DFT results

With DFT (PBE), we obtain for ordered W$_{0.5}$Mo$_{0.5}$O$_{3}$ (space group No. 63) (Cmcm order with 100% unlike pairs) (remark: doubtful) an electron effective mass m* of 0.28 m_e.